Simulation summary

Q: What does r2SCAN+rVV10 give for Sr2Pt2Cd (space group Immm, No. 71)?
A: The total magnetic moment per atom is 0.00 μB per atom.

Q: What does r2SCAN+U+rVV10 give for Rb2Mn3Br8 (space group R-3m, No. 166) (remark: the magnetic order is undecided)?
A: The total magnetic moment per atom is 1.15 μB per atom.

Q: What does r2SCAN+rVV10 give for CuAu2AsSe4 (space group I-4, No. 82)?
A: The total magnetic moment per atom is 0.00 μB per atom.

Q: What does DFT (r2SCAN) give for MgTaOs2 (space group Fm-3m)?
A: The total magnetic moment per atom is 0.00 μB per atom.

Task: estimate the hybrid DFT (HSE06) result for perovskite praseodymium orthogallate (remark: 4f moments left out).
Answer: total magnetic moment per atom 0.00 μB per atom

Q: What does DFT (r2SCAN) give for RaCa2O3 (space group P-3m1, No. 164)?
A: The total magnetic moment per atom is 0.00 μB per atom.

Q: What does r2SCAN+rVV10 give for InGe2Sb (space group I-42d, No. 122)?
A: The total magnetic moment per atom is 0.00 μB per atom.

Q: What does DFT (r2SCAN) give for Cu2ZnMnTe4 (space group I-42m)?
A: The total magnetic moment per atom is 0.39 μB per atom.